First-principles data

## the aqueous reaction HF + H8OSi4 (SMILES O[SiH]1[SiH2][SiH2][SiH2]1) → SiHF(OH)(SiH2SiH2SiH3), undissociated molecules at 1 mol/L in pure water, no explicit solvent
DLPNO-CCSD(T)/CBS//B3LYP-D4 plus ωB97M-V/SMD solvation results
remark: checked against only a few measurements; the continuum hydrates HF too weakly
reaction Gibbs energy Δ_rG at 25 °C: -155.7 kJ/mol

## CH₃C(O)OOH + SiH₂(GeH₃)₂ reaction yielding CH₃COOH + SiH₂(GeH₃)(OGeH₃) in water, undissociated species, c = 1 mol/L, pure H2O as implicit solvent only
LC-ωPBE-D3(BJ)/SMD//B3LYP-D4 results
remark: checked against only a few measurements
reaction Gibbs energy Δ_rG at 25 °C: -416.1 kJ/mol